DFT results

When CaAlF5 (space group C222_1) is calculated with DFT-HSE06, the theoretical least direct gap is 9.63 eV.

We ran DFT-HSE06 on Cs3Zn4Sb5O18 (space group R32) and found that its theoretical band gap is 3.71 eV.

We ran DFT-HSE06 on CsCuThTe3 (space group Cmcm) and found that its theoretical least direct gap is 1.81 eV.

We ran r2SCAN+rVV10 on Na2LiDyCl6 (space group R3) and found that its energy above competing phases is 14 meV/atom.

When Mg3BeSe4 (space group I-42m) is calculated with DFT-HSE06, the theoretical least direct gap is 3.72 eV, the density is 3.47 g/cm³ and the energy above competing phases is 39 meV/atom.

When GdTiSbO6 (space group P312) is calculated with DFT-r2SCAN, the shear modulus is 70 GPa and the Young's modulus is 184 GPa.

We ran DFT-PBE on Y4Co5 (space group C2/m) and found that its formation energy is -0.20 eV per atom.

When RbAuI2 (space group I4/mcm) is calculated with r2SCAN+rVV10, the formation energy is -0.86 eV per atom.